Calculated properties

optB88-vdW on rev-vdW-DF2 geometries run on pristine (111) facet of Rh, ordered monolayer of the carboxylic acid C12H24O2 (R-COOH → RCOO* + ½ H2, R = undecyl) (remark: not checked against measurements; a small difference, which magnifies errors) finished: differential reaction energy per molecule from 4.02 to 4.60 molecules/nm² (negative = favorable) = -2.1 eV, differential reaction energy per molecule from 4.60 to 5.36 molecules/nm² (negative = favorable) = -2.0 eV
r2SCAN+rVV10 on rev-vdW-DF2 geometries run on hydroxylated α-Al2O3(0001) slab with 15.3 bridging OH per nm² of surface, ordered monolayer of the aminosilane C10H12F5NSi (O-H* + R-SiMe2(NMe2) → O-SiMe2R* + HNMe2, R = pentafluorophenyl) (remark: not checked against measurements; a small difference, which magnifies errors; at one density or more, includes a rearrangement of the surface) finished: differential reaction energy per molecule from 2.56 to 3.41 molecules/nm² (negative = favorable) = 5.2 eV
optB88-vdW on rev-vdW-DF2 geometries run on bare ZrN(100), ordered monolayer of the carboxylic acid C5H10O2 (R-COOH → RCOO* + ½ H2, R = butyl) (remark: not checked against measurements; a small difference, which magnifies errors) finished: differential reaction energy per molecule from 3.18 to 3.82 molecules/nm² (negative = favorable) = -3.0 eV, differential reaction energy per molecule from 3.82 to 4.77 molecules/nm² (negative = favorable) = -3.5 eV
r2SCAN+rVV10 on rev-vdW-DF2 geometries run on bare Mo2N(001) in its β phase, ordered monolayer of the thiol C18H38S (R-SH → RS* + ½ H2, R = octadecyl) (remark: not checked against measurements; r2SCAN+rVV10's magnetism here may be an artefact; the uncoated surface has a lower, rebuilt form; a small difference, which magnifies errors) finished: differential reaction energy per molecule from 3.69 to 5.54 molecules/nm² (negative = favorable) = -3.1 eV
BEEF-vdW on rev-vdW-DF2 geometries run on bare Ga2O3(010) in its β phase, ordered monolayer of the amine C4H11N (R-NH2 → RNH2*, R = butyl) (remark: not checked against measurements; the uncoated surface has a lower, rebuilt form; a small difference, which magnifies errors; at one density or more, includes a rearrangement of the surface) finished: differential reaction energy per molecule from 1.46 to 2.91 molecules/nm² (negative = favorable) = -1.4 eV, differential reaction energy per molecule from 2.91 to 4.37 molecules/nm² (negative = favorable) = -1.1 eV
optB88-vdW on rev-vdW-DF2 geometries run on bare AlN(10-10) surface, ordered monolayer of the phosphonic acid C18H39O3P (R-PO(OH)2 → RPO3H* + H*, R = octadecyl, H* on a surface anion) (remark: not checked against measurements; a small difference, which magnifies errors; at one density or more, protons moved, so the layer isn't quite the equation's product; at one density or more, the molecules pull a cation off the surface, and may etch it) finished: differential reaction energy per molecule from 3.24 to 4.32 molecules/nm² (negative = favorable) = -5.7 eV
rev-vdW-DF2 run on bare MgO(100), ordered monolayer of the amine C8H19N (R-NH2 → RNH2*, R = octyl) (remark: not checked against measurements; a small difference, which magnifies errors) finished: differential reaction energy per molecule from 3.25 to 3.79 molecules/nm² (negative = favorable) = -1.2 eV, differential reaction energy per molecule from 3.79 to 4.55 molecules/nm² (negative = favorable) = -1.4 eV
optB88-vdW on rev-vdW-DF2 geometries run on pristine (111) facet of Pt, ordered monolayer of the phosphonic acid C8H19O3P (R-PO(OH)2 → RPO3H* + ½ H2, R = octyl) (remark: not checked against measurements; a small difference, which magnifies errors; at one density or more, includes a rearrangement of the surface) finished: differential reaction energy per molecule from 3.75 to 4.28 molecules/nm² (negative = favorable) = -1.5 eV, differential reaction energy per molecule from 4.28 to 5.00 molecules/nm² (negative = favorable) = -2.0 eV
optB88-vdW on rev-vdW-DF2 geometries run on bare tetragonal SrTiO3(001), SrO-ended, ordered monolayer of the phosphonic acid C18H39O3P (R-PO(OH)2 → RPO3H* + H*, R = octadecyl, H* on a surface anion) (remark: not checked against measurements; a small difference, which magnifies errors; at one density or more, protons moved, so the layer isn't quite the equation's product; at one density or more, includes a rearrangement of the surface) finished: differential reaction energy per molecule from 2.20 to 3.30 molecules/nm² (negative = favorable) = -5.4 eV, differential reaction energy per molecule from 3.30 to 4.95 molecules/nm² (negative = favorable) = -4.2 eV
BEEF-vdW on rev-vdW-DF2 geometries run on bare NiAl(110) surface, ordered monolayer of the phosphonic acid C10H6F17O3P (R-PO(OH)2 → RPO3H* + ½ H2, R = 1H,1H,2H,2H-perfluorodecyl) (remark: not checked against measurements; a small difference, which magnifies errors) finished: differential reaction energy per molecule from 2.47 to 2.89 molecules/nm² (negative = favorable) = -3.4 eV, differential reaction energy per molecule from 2.89 to 3.46 molecules/nm² (negative = favorable) = -2.4 eV
rev-vdW-DF2 run on bare Ta(110), ordered monolayer of the carboxylic acid C3H6O2 (R-COOH → RCOO* + ½ H2, R = ethyl) (remark: not checked against measurements; a small difference, which magnifies errors; at one density or more, a carboxylate has bent over, and binds through its carbon too) finished: differential reaction energy per molecule from 3.72 to 4.35 molecules/nm² (negative = favorable) = -2.4 eV, differential reaction energy per molecule from 4.35 to 5.21 molecules/nm² (negative = favorable) = -2.7 eV
r2SCAN+rVV10 on rev-vdW-DF2 geometries run on theta-TaN(0001) terminated by Ta, ordered monolayer of the phosphonic acid C6H7O3P (R-PO(OH)2 → RPO3H* + ½ H2, R = phenyl) (remark: not checked against measurements; the uncoated surface has a lower, rebuilt form; a small difference, which magnifies errors; at one density or more, not every molecule is bonded to the surface; at one density or more, a ring has leant over, and binds through its carbons; at one density or more, a proton has passed between the heads, so the equation gives their average form; at one density or more, a packing that reacted further is lower, so the layer may not last) finished: differential reaction energy per molecule from 3.36 to 3.84 molecules/nm² (negative = favorable) = -8.1 eV
BEEF-vdW on rev-vdW-DF2 geometries run on unmodified WO3(001) in the monoclinic phase, ordered monolayer of the phosphonic acid C6H6F9O3P (R-PO(OH)2 → RPO3H* + H*, R = 1H,1H,2H,2H-perfluorohexyl, H* on a surface anion) (remark: not checked against measurements; a small difference, which magnifies errors; at one density or more, protons moved, so the layer isn't quite the equation's product) finished: differential reaction energy per molecule from 1.84 to 3.69 molecules/nm² (negative = favorable) = -1.9 eV
BEEF-vdW on rev-vdW-DF2 geometries run on hydroxylated wurtzite ZnO(0001), with 5.6 bridging OH per nm², ordered monolayer of the aminosilane C22H49NSi (O-H* + R-SiMe2(NMe2) → O-SiMe2R* + HNMe2, R = octadecyl) (remark: not checked against measurements; the polar slab has an unscreened field; a small difference, which magnifies errors) finished: differential reaction energy per molecule from 2.22 to 2.77 molecules/nm² (negative = favorable) = -1.7 eV